DFT results

Calculations on B2CS in I-42d with HSE06 yield a computed smallest valence-to-conduction band separation at the same k-point of 2.22 eV.